First-principles data

- tetragonal MgSm2Y (space group P4mm): PBEsol+SOC density of electronic states g(E) within roughly 0.2 eV on either side of the Fermi level 4.578 states/eV per atom, max. atomic spin moment m<sub>s</sub> 5.634 Bohr magnetons, magnitude of the largest atomic orbital magnetic moment 1.655 Bohr magnetons
- Si<sub>3</sub>CSn<sub>2</sub> (space group No. 44), (100) in-plane biaxial strain of +1.5%, no out-of-plane cell relaxation: DFT-r2SCAN min. optical phonon freq. at Γ (imag. as negative) 67.03 1/cm